Sn hopping along the Cu/TiN coincidence interface (Cu(111) ∥ TiN(111), N-terminated), lattices matched 4:3 by surface cells, in-plane rotation 30°, TiN lattice strained to fit by -2.4% and -2.4% by RPBE (remark: the same calculation in r2SCAN missed its lab check; an idealized interface) → segregation energy referenced to the solute's lowest-energy site in bulk Cu (negative values favor segregation) -0.16 eV